Computed values

According to PBE, ordered Cs2Sb1.5AsP0.5 (space group Cm) has an average P nearest-neighbor distance of 2.277 angstrom and an average As nearest-neighbor distance of 2.281 angstrom.